{"compound": "CaCdAg4", "space_group": "F-43m, no. 216", "method": "r²SCAN", "N(E) within ~0.2 eV of EF [states/eV per atom]": 0.466, "ħω_p (directional average) [eV]": 5.894, "directionally averaged resistivity–mean free path product [10⁻¹⁶ Ω m²]": 11.75}
{"compound": "Hf3TaC4", "space_group": "Pmmm, no. 47", "method": "HSE", "N(E) within ~0.2 eV of EF [states/eV per atom]": 0.160}
{"compound": "MnCo3B2", "space_group": "Fmm2", "method": "r²SCAN", "formation enthalpy [eV/atom]": -0.28}
{"compound": "Li2ZnSiS4", "space_group": "I-42m, no. 121", "method": "GGA-PBEsol", "elastic Debye temperature θD [K]": 358.8}